First-principles data

crystal & space group & system & theory & remark & result \\
\hline
Si (silicon) & - & Ge$_\text{Si}$-Se$_\text{Si}$ associate, net spin 1 μB at charge +1 and 0 μB at charge 0 & HISS & - & mass-weighted displacement ΔQ between charge states +1 and 0 0.35 amu^½ Å; maximum atomic displacement between charge states +1 and 0 0.02 Å \\
CuAu-I ordered In$_{0.5}$Ga$_{0.5}$As & - & Ti$_\text{Ga}$ defect, net spin 0 μB at charge +1 and 1 μB at charge 0 & DD-r2SCAN & - & mass-weighted displacement ΔQ between charge states +1 and 0 1.57 amu^½ Å; maximum atomic displacement between charge states +1 and 0 0.06 Å \\
rutile GeO2 & P42/mnm & Au on Ge's site, net spin 1 μB at charge 0 and 2 μB at charge -1 & DD-r2SCAN & - & mass-weighted displacement ΔQ between charge states 0 and -1 1.28 amu^½ Å; maximum atomic displacement between charge states 0 and -1 0.11 Å \\
rutile titania & - & Pd$_\text{Ti}$ defect, net spin 1 μB at charge +1 and 0 μB at charge 0 & DD-r2SCAN & the same atoms are lower as another defect; depends on the cell's size & mass-weighted displacement ΔQ between charge states +1 and 0 2.86 amu^½ Å; maximum atomic displacement between charge states +1 and 0 0.19 Å \\
4H-silicon carbide & P6$_3$mc & C$_\text{Si}$-Cl$_\text{C}$ associate, on the hexagonal site of C and the quasi-cubic site of Si, net spin 0 μB at charge +3 and 1 μB at charge +2, in a metastable form at charge +2 & DD-r2SCAN & - & mass-weighted displacement ΔQ between charge states +3 and +2 0.68 amu^½ Å; maximum atomic displacement between charge states +3 and +2 0.07 Å \\
interstitial hydrogen near the interface of SiO$_2$ with Si$_{0.5}$Ge$_{0.5}$(001) pseudomorphically strained to Si & - & 4.0 Å into the Si0.5Ge0.5 from interface 2, bonded to 2 Si at charge +1, bonded to 1 Si at charge -1 & HSE06 & one site in one model; its depth differs with its charge; this method missed its lab check; includes rebonding & mass-weighted displacement ΔQ between charge states +1 and -1 5.9 amu^½ Å \\
GaN (gallium(III) nitride) & - & Zn$_\text{Ga}$-V$_\text{Ga}$ associate, net spin 0 μB at charge 0 and 1 μB at charge -1, in a metastable form at charge -1 & r²SCAN & the same atoms are lower as another defect & mass-weighted displacement ΔQ between charge states 0 and -1 2.14 amu^½ Å; maximum atomic displacement between charge states 0 and -1 0.12 Å \\
interstitial H near the interface of Si4O5N2 on Si(001) & - & 1.3 Å into the Si from interface 1, bonded to 1 N at charge +1, bonded to 1 Si at charge -1 & HSE06 & one site in one model; its depth differs with its charge; this method missed its lab check; includes rebonding & mass-weighted displacement ΔQ between charge states +1 and -1 6.0 amu^½ Å \\